YMnInS<sub>3</sub> (#62) / r²SCAN / 3p-projected electron count per S site in the occupied bands: 4.8 / centroid of the occupied S 3p PDOS (E<sub>VBM</sub> = 0): -3.10 eV
InGa<sub>2</sub>Sn<sub>4</sub> (#65) / r²SCAN / 4p-projected electron count per Ga site in the occupied bands: 2.1 / Ga 4p-band center vs. E<sub>F</sub> (occupied states): -3.77 eV / 5s-projected electron count per Sn site in the occupied bands: 1.5 / Sn 5s-band center vs. E<sub>F</sub> (occupied states): -6.66 eV / 5p-projected electron count per Sn site in the occupied bands: 2.3 / Sn 5p-band center vs. E<sub>F</sub> (occupied states): -3.05 eV
BaMn(SO<sub>4</sub>)<sub>2</sub> (#12) / r²SCAN+U / 2p-projected electron count per O site in the occupied bands: 5.0 / centroid of the occupied O 2p PDOS (E<sub>VBM</sub> = 0): -3.94 eV
In<sub>4</sub>Sn<sub>3</sub>O<sub>12</sub> (#2) / r²SCAN / 5s-projected electron count per In site in the occupied bands: 0.6 / centroid of the occupied In 5s PDOS (E<sub>VBM</sub> = 0): -4.66 eV / 5p-projected electron count per In site in the occupied bands: 0.7 / centroid of the occupied In 5p PDOS (E<sub>VBM</sub> = 0): -2.88 eV / 5s-projected electron count per Sn site in the occupied bands: 0.7 / centroid of the occupied Sn 5s PDOS (E<sub>VBM</sub> = 0): -6.17 eV
Fe2(TeO3)Cl2 (P21/m) / r²SCAN+U+rVV10 / 5p-projected electron count per Te site in the occupied bands: 1.9 / centroid of the occupied Te 5p PDOS (E<sub>VBM</sub> = 0): -5.24 eV / 3p-projected electron count per Cl site in the occupied bands: 5.6 / centroid of the occupied Cl 3p PDOS (E<sub>VBM</sub> = 0): -2.86 eV
MnNi<sub>2</sub>Rh<sub>3</sub> (#65) / r²SCAN / 3d-projected electron count per Mn site in the occupied bands: 5.5 / Mn 3d-band center vs. E<sub>F</sub> (occupied states): -2.77 eV / 3d-projected electron count per Ni site in the occupied bands: 8.7 / Ni 3d-band center vs. E<sub>F</sub> (occupied states): -1.95 eV / 4d-projected electron count per Rh site in the occupied bands: 8.3 / Rh 4d-band center vs. E<sub>F</sub> (occupied states): -2.85 eV
Sc<sub>2</sub>MgPt<sub>4</sub>In (#123) / r²SCAN / 3d-projected electron count per Sc site in the occupied bands: 1.8 / Sc 3d-band center vs. E<sub>F</sub> (occupied states): -3.07 eV / 5d-projected electron count per Pt site in the occupied bands: 9.1 / Pt 5d-band center vs. E<sub>F</sub> (occupied states): -3.53 eV / 5s-projected electron count per In site in the occupied bands: 1.2 / In 5s-band center vs. E<sub>F</sub> (occupied states): -6.70 eV
Ti<sub>6</sub>In<sub>2</sub>N (#139) / r²SCAN / 3d-projected electron count per Ti site in the occupied bands: 2.8 / Ti 3d-band center vs. E<sub>F</sub> (occupied states): -1.39 eV / 5s-projected electron count per In site in the occupied bands: 1.2 / In 5s-band center vs. E<sub>F</sub> (occupied states): -6.48 eV / 5p-projected electron count per In site in the occupied bands: 2.7 / In 5p-band center vs. E<sub>F</sub> (occupied states): -2.44 eV
C6H6AgClO4 (Cmcm) / r²SCAN+rVV10 / 2p-projected electron count per O site in the occupied bands: 4.7 / centroid of the occupied O 2p PDOS (E<sub>VBM</sub> = 0): -3.72 eV / 3p-projected electron count per Cl site in the occupied bands: 1.4 / centroid of the occupied Cl 3p PDOS (E<sub>VBM</sub> = 0): -8.25 eV
BiMg<sub>2</sub>O<sub>2</sub>(PO<sub>4</sub>) (#62) / r²SCAN / 2p-projected electron count per O site in the occupied bands: 5.2 / centroid of the occupied O 2p PDOS (E<sub>VBM</sub> = 0): -2.52 eV
AgBi2 (C2/m) / r²SCAN+rVV10 / 4d-projected electron count per Ag site in the occupied bands: 9.8 / Ag 4d-band center vs. E<sub>F</sub> (occupied states): -5.04 eV / 6s-projected electron count per Bi site in the occupied bands: 1.9 / Bi 6s-band center vs. E<sub>F</sub> (occupied states): -10.96 eV / 6p-projected electron count per Bi site in the occupied bands: 3.2 / Bi 6p-band center vs. E<sub>F</sub> (occupied states): -2.96 eV
K3Pb2CeSe6 (C2/m) / r²SCAN+rVV10 / 4f-projected electron count per Ce site in the occupied bands: 1.0 / Ce 4f-band center vs. E<sub>F</sub> (occupied states): -0.83 eV / 4p-projected electron count per Se site in the occupied bands: 4.7 / Se 4p-band center vs. E<sub>F</sub> (occupied states): -1.56 eV
SrRhIrGe<sub>2</sub> (#129) / r²SCAN / 4d-projected electron count per Rh site in the occupied bands: 8.5 / Rh 4d-band center vs. E<sub>F</sub> (occupied states): -2.79 eV / 5d-projected electron count per Ir site in the occupied bands: 8.2 / Ir 5d-band center vs. E<sub>F</sub> (occupied states): -2.87 eV / 4s-projected electron count per Ge site in the occupied bands: 1.5 / Ge 4s-band center vs. E<sub>F</sub> (occupied states): -9.22 eV
Mg<sub>4</sub>Pd<sub>2</sub>Sn<sub>5</sub> (#10) / r²SCAN / 4d-projected electron count per Pd site in the occupied bands: 9.6 / Pd 4d-band center vs. E<sub>F</sub> (occupied states): -3.45 eV / 5s-projected electron count per Sn site in the occupied bands: 1.7 / Sn 5s-band center vs. E<sub>F</sub> (occupied states): -7.13 eV / 5p-projected electron count per Sn site in the occupied bands: 3.0 / Sn 5p-band center vs. E<sub>F</sub> (occupied states): -3.15 eV
BaAu<sub>2</sub>In (#62) / r²SCAN / 5p-projected electron count per In site in the occupied bands: 2.6 / In 5p-band center vs. E<sub>F</sub> (occupied states): -2.72 eV
K<sub>4</sub>EuSi<sub>3</sub>O<sub>9</sub> (#40) / r²SCAN / 3p-projected electron count per Si site in the occupied bands: 0.9 / centroid of the occupied Si 3p PDOS (E<sub>VBM</sub> = 0): -8.30 eV / 2p-projected electron count per O site in the occupied bands: 4.9 / centroid of the occupied O 2p PDOS (E<sub>VBM</sub> = 0): -6.67 eV
MnIn2F5 (Pbcn) / r²SCAN+U / 2p-projected electron count per F site in the occupied bands: 5.6 / F 2p-band center vs. E<sub>F</sub> (occupied states): -6.52 eV
AgIn<sub>4</sub>Ga<sub>2</sub> (#9) / r²SCAN / 4s-projected electron count per Ga site in the occupied bands: 1.2 / Ga 4s-band center vs. E<sub>F</sub> (occupied states): -6.13 eV / 4p-projected electron count per Ga site in the occupied bands: 2.1 / Ga 4p-band center vs. E<sub>F</sub> (occupied states): -3.43 eV
Y<sub>3</sub>Ni<sub>2</sub>Sn<sub>4</sub> (#12) / r²SCAN / 5p-projected electron count per Sn site in the occupied bands: 3.0 / Sn 5p-band center vs. E<sub>F</sub> (occupied states): -2.67 eV
Mg<sub>6</sub>GaBi (#38) / r²SCAN / 4s-projected electron count per Ga site in the occupied bands: 1.8 / Ga 4s-band center vs. E<sub>F</sub> (occupied states): -5.96 eV / 4p-projected electron count per Ga site in the occupied bands: 3.2 / Ga 4p-band center vs. E<sub>F</sub> (occupied states): -2.55 eV / 6s-projected electron count per Bi site in the occupied bands: 1.9 / Bi 6s-band center vs. E<sub>F</sub> (occupied states): -11.43 eV
BiGa<sub>2</sub>O<sub>2</sub>(AsO<sub>4</sub>) (#15) / r²SCAN / 2p-projected electron count per O site in the occupied bands: 5.0 / centroid of the occupied O 2p PDOS (E<sub>VBM</sub> = 0): -3.02 eV
Mg<sub>3</sub>RhGa (#63) / r²SCAN / 4d-projected electron count per Rh site in the occupied bands: 8.8 / Rh 4d-band center vs. E<sub>F</sub> (occupied states): -2.64 eV / 4s-projected electron count per Ga site in the occupied bands: 1.5 / Ga 4s-band center vs. E<sub>F</sub> (occupied states): -6.71 eV / 4p-projected electron count per Ga site in the occupied bands: 3.2 / Ga 4p-band center vs. E<sub>F</sub> (occupied states): -2.86 eV
C<sub>18</sub>H<sub>20</sub>N<sub>2</sub>S<sub>2</sub> (#2) / r²SCAN+rVV10 / 2p-projected electron count per C site in the occupied bands: 2.9 / centroid of the occupied C 2p PDOS (E<sub>VBM</sub> = 0): -5.22 eV / 1s-projected electron count per H site in the occupied bands: 0.7 / centroid of the occupied H 1s PDOS (E<sub>VBM</sub> = 0): -5.90 eV / 2p-projected electron count per N site in the occupied bands: 3.5 / centroid of the occupied N 2p PDOS (E<sub>VBM</sub> = 0): -3.27 eV
Sc<sub>4</sub>P<sub>3</sub> (#220) / r²SCAN / 3d-projected electron count per Sc site in the occupied bands: 2.0 / Sc 3d-band center vs. E<sub>F</sub> (occupied states): -2.48 eV / 3p-projected electron count per P site in the occupied bands: 4.0 / P 3p-band center vs. E<sub>F</sub> (occupied states): -3.63 eV